## Zn0.52Ga0.24Al0.17Zr0.07O1.275 glass
r²SCAN+rVV10 results
remark: a learned potential made the glass
harmonic heat capacity (500 K): 0.616 J/(g K)
harmonic heat capacity (600 K): 0.637 J/(g K)